Simulation summary

| crystal | space group | method | calculated VBM–CBM gap [eV] |
|---|---|---|---|
| Ba2RuNbO6 | Fm-3m | r²SCAN | 0.00 |
| rhombohedral GdFrS2 | R-3m | HSE06 | 3.02 |
| tetragonal ZnSrBa2 | P4/mmm | r²SCAN | 0.00 |
| Rb2PtF8 | C2/m | HSE06 | 1.64 |
| monoclinic Sc4BiTe2Se | P2/m | r²SCAN | 0.00 |
| monoclinic CoP4O11 | P2_1/c | HSE06 | 5.12 |
| monoclinic PaCe2Rb3Te6 | C2/m | r2SCAN+rVV10 | 0.00 |
| triclinic Sr2B2S5 | P1 | HSE06 | 3.65 |
| monoclinic K4Mo2O6S2·3H2O | C2/c | r²SCAN | 3.59 |
| orthorhombic La2FrF7 | Cmmm | r²SCAN | 6.88 |
| tetragonal Sn2BaTe4 | I422 | HSE06 | 0.00 |
| rhombohedral ZrBr | R-3m | HSE06 | 0.00 |
| InGaUBr6 | P-31c | HSE06 | 1.93 |
| monoclinic C2HAgN4O2 | P2_1/c | HSE06 | 2.80 |
| orthorhombic MgN2O6 | Pca2_1 | HSE06 | 5.71 |
| monoclinic CrPtLi4O6 | C2 | HSE06 | 1.79 |